Calculated properties

Compound	Symmetry	Case	Functional	Result
N3 V1 W2	C2/m	-	DFT (PBE)	net magnetic moment 0.00 μB per atom
ordered W0.5Mo0.5O3	P4/mmm	-	DFT (PBE)	volume 13.9 Å³ per atom
La1 Ni1 Si1	I4_1md	(001) biaxial strain, ε = -2%	DFT (LDA)	density of states within about 0.2 eV of the Fermi level 0.734 states/eV per atom; energy relative to the unstrained cell 7.811 meV/atom; mean in-plane stress, positive in tension -3.222 GPa
MnFe2	C2/m	-2.4% uniaxial strain along [001]	DFT (LDA)	density of states within about 0.4 eV of the Fermi level 1.125 states/eV per atom; largest spin moment on one atom 1.733 μB